Calculated properties

Crystal	Case	Functional	Remark	⁷¹Ga C_Q [MHz]	Quadrupole asymmetry parameter η
low-density non-crystalline InGaZnO₄ (mass density 5.53 g/cm³)	Ga atom (neighbours O at 1.80, 1.82 and 1.95 Å; H at 1.59 Å; nearest metal Zn at 3.00 Å; 1.59 Å from the defect) at an O vacancy holding one H (charge -1; as H on metal; the missing O was bonded to 1 Ga and 2 Zn; nearest metals Ga at 1.8 Å, Zn at 2.1 Å, Zn at 2.6 Å, In at 2.9 Å and Ga at 3.1 Å)	LAK on r²SCAN geometries	such values missed their lab check; a learned potential made the glass; the structure isn't a minimum in HSE06; it may ionize in a larger cell; metals trap two of the electrons, and in HSE06 such forms are almost never as stable as charge +1; includes a lasting rearrangement of the glass	17.6	0.28